DFT results

Mg4O8SnZr [P2/m]
functional: GGA-PBEsol
Debye temperature ΘD from the average sound velocity: 620.3 K

Pb5STe4 [I4/mmm]
functional: GGA-PBE
Debye temperature ΘD from the average sound velocity: 177.6 K

ClIn [Cmcm]
functional: rev-vdW-DF2
Debye temperature ΘD from the average sound velocity: 141.1 K

CSi4Sn3 [Pm]
functional: MACE-MPA-0 (machine-learned potential)
Debye temperature ΘD from the average sound velocity: 287.4 K

Mn3NNi [P-4m2]
functional: MACE-MPA-0 (machine-learned potential)
remark: doubtful
Debye temperature ΘD from the average sound velocity: 541.1 K

ScGaN2 [R-3m]
functional: rev-vdW-DF2
Debye temperature ΘD from the average sound velocity: 631.2 K

CdNiTe2 [Cm]
functional: PET-OMat-S (machine-learned potential)
Debye temperature ΘD from the average sound velocity: 121.5 K

GaIn2P3 [Cc]
functional: SevenNet-0 (machine-learned potential)
Debye temperature ΘD from the average sound velocity: 289.1 K

Al2Ga3InSb6 [Cm]
functional: PET-MAD-S 1.6 (machine-learned potential)
Debye temperature ΘD from the average sound velocity: 247.4 K

AlGa2InO6 [R3]
functional: GGA-PBE
Debye temperature ΘD from the average sound velocity: 572.2 K

P2SiZn [I-42d], on the lattice of ZnGeP2
functional: r²SCAN
Debye temperature ΘD from the average sound velocity: 508.8 K
expt.: unstrained P2SiZn (I-42d): Debye temperature = 445.2 K (calorimetric, extrapolated to 0 K)

CdGeO4Zn [Pmma]
functional: GGA-PBE
Debye temperature ΘD from the average sound velocity: 433.8 K

GaN3Y2 [I4/mmm]
functional: r²SCAN
Debye temperature ΘD from the average sound velocity: 593.5 K

InN2Ti [P4/mmm]
functional: r²SCAN
Debye temperature ΘD from the average sound velocity: 596.1 K

As4Ga3In3P2 [Cm]
functional: PET-OMat-S (machine-learned potential)
Debye temperature ΘD from the average sound velocity: 282.4 K

Ni
functional: GGA-PBEsol
Debye temperature ΘD from the average sound velocity: 519.1 K
expt.: Debye temperature = 450 K (calorimetric, low-temperature limit)